Within r2SCAN, PbYAgF6 (P-31c) is found to have a calculated Eg (direct) of 3.89 eV and a calculated Eg^SOC of 3.50 eV.
Within r2SCAN, K2BiPuO6 (Fm-3m, #225) is found to have a calculated Eg (direct) of 1.38 eV and a calculated Eg^SOC of 0.76 eV.